{"compound": "an O vacancy in amorphous InGaZnO4 of low density (5.24 g/cm³)", "system": "168-atom sample no. 4", "method": "DD-PBE0 + transition-state theory with r2SCAN prefactors", "remark": "a learned potential made the glass; not checked against measurements", "common logarithm of the defect's effective diffusion coefficient in cm² s⁻¹, 100 °C, EF = EC, trapping at charge 0 included": -33.1, "common logarithm of the defect's effective diffusion coefficient in cm² s⁻¹, 200 °C, EF = EC, trapping at charge 0 included": -25.8, "common logarithm of the defect's effective diffusion coefficient in cm² s⁻¹, 300 °C, EF = EC, trapping at charge 0 included": -21.0, "common logarithm of the defect's effective diffusion coefficient in cm² s⁻¹, 400 °C, EF = EC, trapping at charge 0 included": -17.6}
{"compound": "vacant O site in amorphous Ga–Zn oxide (Ga:Zn = 1:1)", "system": "162-atom model no. 2", "method": "HSE06 + transition-state theory with r2SCAN prefactors", "remark": "a learned potential made the glass; not checked against measurements; corrected for the glass's own relaxation", "log10(D [cm²/s]) (q = +2, T = 100 °C)": -25.7, "log10(D [cm²/s]) (q = +2, T = 200 °C)": -20.7, "log10(D [cm²/s]) (q = +2, T = 300 °C)": -17.5, "log10(D [cm²/s]) (q = +2, T = 400 °C)": -15.2}
{"compound": "interstitial H in amorphous In-Ga-Zn oxide (In:Ga:Zn = 1:2:1)", "system": "171-atom sample no. 3", "method": "r2SCAN + transition-state theory", "remark": "a learned potential made the glass; the activation energy is too high, to judge by measurements", "log10(D [cm²/s]) (q = +1, T = 100 °C)": -18.2, "log10(D [cm²/s]) (q = +1, T = 200 °C)": -14.6, "log10(D [cm²/s]) (q = +1, T = 300 °C)": -12.2, "log10(D [cm²/s]) (q = +1, T = 400 °C)": -10.5}
{"compound": "H interstitial in amorphous Ga-Zn-O (Ga:Zn = 5:1)", "system": "174-atom model no. 4", "method": "HSE06 + transition-state theory with r2SCAN prefactors", "remark": "a learned potential made the glass; the activation energy is too high, to judge by measurements", "common logarithm of the defect's effective diffusion coefficient in cm² s⁻¹, 100 °C, EF = EC, trapping at charge -1 included": -22.3, "common logarithm of the defect's effective diffusion coefficient in cm² s⁻¹, 200 °C, EF = EC, trapping at charge -1 included": -17.7, "common logarithm of the defect's effective diffusion coefficient in cm² s⁻¹, 300 °C, EF = EC, trapping at charge -1 included": -14.8, "common logarithm of the defect's effective diffusion coefficient in cm² s⁻¹, 400 °C, EF = EC, trapping at charge -1 included": -12.7}
{"compound": "vacant O site in amorphous Ga–Zn oxide (Ga:Zn = 2:1)", "system": "168-atom model no. 5", "method": "r2SCAN + transition-state theory", "remark": "a learned potential made the glass; not checked against measurements; a lower path may be missing", "common logarithm of the defect's effective diffusion coefficient in cm² s⁻¹, 100 °C, EF = EC, trapping at charge 0 included": -20.8, "common logarithm of the defect's effective diffusion coefficient in cm² s⁻¹, 200 °C, EF = EC, trapping at charge 0 included": -17.1, "common logarithm of the defect's effective diffusion coefficient in cm² s⁻¹, 300 °C, EF = EC, trapping at charge 0 included": -14.6, "common logarithm of the defect's effective diffusion coefficient in cm² s⁻¹, 400 °C, EF = EC, trapping at charge 0 included": -12.9}
{"compound": "an O vacancy in amorphous In-Ga-Zn oxide (In:Ga:Zn = 1:1:2)", "system": "mean over samples", "method": "r2SCAN + transition-state theory", "remark": "a learned potential made the glass; not checked against measurements", "common logarithm of the defect's effective diffusion coefficient in cm² s⁻¹, 100 °C, EF = EC, trapping at charge 0 included": -18.0, "common logarithm of the defect's effective diffusion coefficient in cm² s⁻¹, 200 °C, EF = EC, trapping at charge 0 included": -14.5, "common logarithm of the defect's effective diffusion coefficient in cm² s⁻¹, 300 °C, EF = EC, trapping at charge 0 included": -12.3, "common logarithm of the defect's effective diffusion coefficient in cm² s⁻¹, 400 °C, EF = EC, trapping at charge 0 included": -10.8}
{"compound": "oxygen vacancy in amorphous indium–gallium–zinc oxide (In:Ga:Zn atomic ratio 2:1:1)", "system": "averaged over samples", "method": "HSE06 + transition-state theory with r2SCAN prefactors", "remark": "a learned potential made the glass; not checked against measurements", "log10(D [cm²/s]) (q = +2, T = 100 °C)": -18.9, "log10(D [cm²/s]) (q = +2, T = 200 °C)": -15.2, "log10(D [cm²/s]) (q = +2, T = 300 °C)": -12.9, "log10(D [cm²/s]) (q = +2, T = 400 °C)": -11.2}